We ran r2SCAN molecular dynamics on the recoil ejection of Al from the surface of bare α-Al2O3(1-102) (kick along the outward normal to the Al atom, which has 5 Al-O bonds to the surface and lies 0.41 Å below the highest atom, 1.22 nm² cell at 0 K, one trajectory after a recoil of 19.8 eV) and found that its rise of the Al (at 42.14 fs) is 3.53 Å, its rise of the Al (at 51.17 fs) is 4.05 Å, its rise of the Al (at 61.05 fs) is 4.55 Å, its rise of the Al (at 71.77 fs) is 5.05 Å and its rise of the Al (at 83.26 fs) is 5.54 Å.